{"formula": "Al3Sc", "sg": "Pm-3m", "case": "free-standing 0.71 nm thick (111) film, 3 atomic layers, with 3.5 N atoms/nm² adsorbed in an ordered layer on the top face, 300 K, current along [10-1]", "xc": "PBEsol on rescaled r2SCAN geometries", "remark": "not checked against measurements; for the clean film: very sensitive to the Fermi level", "ratio to the clean film's ballistic conductance (along the same crystal direction)": 1.51}
{"formula": "CuAl₂", "sg": "#140", "case": "isolated 1.12 nm thick (101) slab, atomic layers: 18, termination: Al on Cu (both surfaces), as-cut outer layer spacing: 0.34 Å, adsorbate: O (ordered, top surface), coverage: 4.3 atoms/nm², temperature: 300 K, current direction: [11̄1̄]", "xc": "RPBE on rescaled r2SCAN geometries", "remark": "not checked against measurements; for the clean film: partly reconstructed from the ideal cut", "ratio to the clean film's ballistic conductance (along the same crystal direction)": 0.835}